Computed values

rev-vdW-DF2 on r²SCAN+rVV10 geometries run on SnO2 (amorphous), one He atom, energetically preferred site in one glass model, centered 1.9 Å from the nearest atom of the unperturbed network, closest approach He–O at 2.27 Å (remark: not checked against measurements; a learned potential made the glass) finished: ΔE_sol (free gas → dissolved state, negative if exothermic) = 0.49 eV
harmonic transition-state theory on rev-vdW-DF2 run on the reaction Al(CH3CH(CH2)CH3)I* → Al(CH3CH(CH2)CH3)* + I* on Al-terminated D023-ZrAl3(110) (remark: this method missed its lab check on barriers) finished: log10 of the forward rate coefficient in s⁻¹ at 200 °C = 12.1, log10 of the forward rate coefficient in s⁻¹ at 300 °C = 12.2, log10 of the forward rate coefficient in s⁻¹ at 400 °C = 12.2, log10 of the reverse reaction rate per site in s⁻¹ at unit coverages and 300 °C = 11.8
B2GP-PLYP-D3(BJ)//ωB97X-D3(BJ) run on the gas-phase dissociative ionization e⁻ + TiH(vinyl)3 → Ti(vinyl)3⁺ + H + 2 e⁻ (remark: not checked against measurements) finished: thermodynamic threshold (T = 0 K) = 8.55 eV
PBEsol on rescaled r²SCAN geometries run on niobium monoarsenide (#109), free-standing (100) slab, 0.69 nm thick,, slab of 4 atomic layers, ordered N adlayer (2.4 atoms/nm²) on the top surface (remark: functionals differ widely on its moments) finished: largest atomic moment, m_max = 0.06 μB, lowest site magnetic moment (largest moment taken as positive) = 0.00 μB, sum of local magnetic moments per 17-atom cell = 0.16 μB